DFT results

According to r²SCAN, Heusler Ru2TiSn has a density of 10.02 g/cm³, an energy above competing phases of -137 meV/atom and a cohesive energy of 5.78 eV/atom.
According to HSE, VH2BO5 [Cc] has a calculated band gap of 3.63 eV.